DFT results

crystal  space group  system  theory  result
chalcopyrite-type CuPN2  -  -2.4% strain applied along the [001] axis  mTASK  onset of strong absorption (10 per μm) 3.959 eV; reflectance at 589 nm 16.31 %; refractive index at 589 nm 2.355; extinction coefficient at 589 nm 0.000; refractive index at 193 nm 2.239; extinction coefficient at 193 nm 0.842
ordered Ga0.8Al0.2P  I-4m2  at a pressure of 1.5 GPa  DFT (r2SCAN)  onset of strong absorption (10 per μm) 3.206 eV; reflectance at 589 nm 28.72 %; refractive index at 589 nm 3.309; extinction coefficient at 589 nm 0.005; extinction coefficient at 193 nm 3.110